With r²SCAN+rVV10, we obtain for a neutral In atom on Si's site in clean Si(001)-(2×1) under −3.0% biaxial strain (surface cell area 2.22 nm²) an average In-host bond distance d_avg (surface atomic layer) of 2.53 Å, a mean In–host bond length d_avg at a site in the second atomic layer of 2.67 Å, a mean bond length of In to its host neighbors in the third layer, inter-row site of 2.55 Å, a mean nearest-neighbour In–host distance in the third atomic layer, below a dimer row of 2.72 Å, a ⟨d(In–host)⟩, layer 4, between dimer rows of 2.54 Å and a mean distance from indium in the sixth atomic layer to its bonded host neighbours of 2.51 Å.